MgZn$_3$O$_4$ (010) (space group Amm2), t$_{film}$ = 11.9 Å; PBE+D3; ionisation energy: 5.91 eV
SrMgO$_4$ (space group P2$_1$/c); GGA-PBEsol; volume per atom: 11.9 Å3/atom